We ran HSE06, on the structure from r²SCAN on CdSc2O4 [Pnma] and found that its optical dielectric constant ε_∞ calculated with HSE06 is 4.37.
We ran HSE06, on the structure from r²SCAN on GdAu₃O₆ [P6₃mc] and found that its optical dielectric constant ε_∞ calculated with HSE06 is 5.33.